Computed values

r2SCAN run on AgSn5 (Cmmm, No. 65) finished: DOS(E_F) = 0.44 per eV per atom
r2SCAN run on Sr2Ir3PtSi4 (P-4m2, No. 115) finished: DOS(E_F) = 0.53 per eV per atom
r2SCAN run on BaIrCuZn (R3m) finished: DOS(E_F) = 0.50 per eV per atom
r2SCAN run on Y3NiZn3 (Imm2) finished: DOS(E_F) = 0.78 per eV per atom
r2SCAN run on TiFeIr2 (P4/mmm, No. 123) finished: DOS(E_F) = 0.69 per eV per atom
r2SCAN run on CuGa2S4 (P-42m, No. 111) finished: DOS(E_F) = 0.47 per eV per atom
r2SCAN run on GdFe2AsN (Cmcm, No. 63) finished: DOS(E_F) = 0.29 per eV per atom
r2SCAN run on Ti4AuSnC2 (P-6m2) finished: DOS(E_F) = 0.66 per eV per atom
r2SCAN run on ThRhH6 (R-3m, No. 166) finished: DOS(E_F) = 0.25 per eV per atom
r2SCAN run on Ho5Tl3 (P63/mcm, No. 193) finished: DOS(E_F) = 1.03 per eV per atom
r2SCAN run on La2MnPt3Sb4 (P-4m2, No. 115) finished: DOS(E_F) = 0.32 per eV per atom
r2SCAN run on YSc3P4 (Cmmm) finished: DOS(E_F) = 0.099 per eV per atom